Computed values

According to ωB97X-D3(BJ), the reactant complex (RC) of the protolysis Ta(CH₃)₃Cl₂(g) + HCOOH(g) → Ta(HCOO)(CH₃)₃Cl(g) + HCl(g) (2S+1 = 1) has a r(Ta–Cl) of the scissile bond of 2.40 Å, a Mayer bond index of the Ta-Cl bond that the reaction cleaves of 0.93, a r(H–O) of the scissile bond of 0.99 Å, a Mayer bond index of the H-O bond that the reaction cleaves of 0.89, a distance between the Ta and O atoms that become bonded in the reaction of 2.48 Å and a Ta-O Mayer bond order (bond formed by the reaction) of 0.22.
According to ωB97X-D3(BJ), Ta(CH₃)₂Cl₃ + HCl → Ta(CH₃)Cl₄ + CH₄ (gas-phase protonolysis) has a Ta-Cl distance (new bond, first product) of 2.28 Å, a BO_Mayer(Ta–Cl) of the new bond in product 1 of 1.19, a first product's Hirshfeld charge on tantalum of 0.63 e, a length of the newly formed H–C bond in the second product of 1.10 Å and a H–C Mayer bond order in the second product (new bond) of 1.00.
At the ωB97X-D3(BJ) level, Ta(CH₃O)Cl₄ + CH₃OH → Ta(CH₃O)₂Cl₃ + HCl (gas-phase protonolysis) shows a reacting Ta-Cl bond length in reactant 1 of 2.28 Å, a Mayer bond order of the first reactant's reacting tantalum–chlorine bond of 1.17, a q(Ta) (Hirshfeld, reactant 1) of 0.65 e, a length of the reacting H–O bond in the second reactant of 0.96 Å and a H–O Mayer bond order in the second reactant (reacting bond) of 0.98.
According to ωB97X-D3(BJ), the transition state of the gas-phase ligand metathesis of Ta(CH₃)₃Cl₂ with Ga(CH₃)₃ yielding Ta(CH₃)₄Cl and Ga(CH₃)₂Cl (spin multiplicity 1, reaction step 1/2) has a r(Ta–Cl) of the scissile bond of 2.40 Å, a Mayer bond index of the Ta-Cl bond that the reaction cleaves of 0.90, a r(Ga–C) of the scissile bond of 2.00 Å, a Mayer bond index of the Ga-C bond that the reaction cleaves of 0.96, a distance between the Ta and C atoms that become bonded in the reaction of 3.41 Å and a Ta-C Mayer bond order (bond formed by the reaction) of 0.11.
According to ωB97X-D3(BJ), the Ta(CH₃)₃Cl₂···SiCl₂ reactant complex on the gas-phase insertion pathway to Ta(SiCl₃)(CH₃)₃Cl (2S+1 = 1) has a r(Ta–Cl) of the scissile bond of 2.47 Å, a Mayer bond index of the Ta-Cl bond that the reaction cleaves of 0.69, a distance between the Ta and Si atoms that become bonded in the reaction of 3.68 Å, a Ta-Si Mayer bond order (bond formed by the reaction) of 0.02, a distance between the Si and Cl atoms that become bonded in the reaction of 2.44 Å and a Si-Cl Mayer bond order (bond formed by the reaction) of 0.52.